Calculated properties

ωB97X-D3(BJ) run on reactant-side complex (gas-phase ligand exchange, TiH3I + BH3 → TiH4 + BH2I), singlet spin state finished: H-B Mayer bond order (additional bond between the two reactants) = 0.67, total Hirshfeld charge on the first reactant's atoms = 0.09 e